single O$_{2}$ molecule on a free-standing h-BN monolayer with a pore formed by removing one six-membered ring and passivating each of the 6 edge atoms with one H, dissociated and chemisorbed by HSE06-D3(BJ) on r2SCAN+rVV10 geometries (remark: bonds of the sheet break open; the molecule pulls one of the sheet's atoms from its place; one such state, which may not be the lowest) -> calculated E$_{g}$ at Γ (72-atom periodic sheet) 5.56 eV
single HF molecule on a pristine freestanding hexagonal SiO$_{2}$ bilayer, at the transition state for passing through by HSE06-D3(BJ) on r2SCAN+rVV10 geometries -> calculated E$_{g}$ at Γ (84-atom periodic sheet) 7.37 eV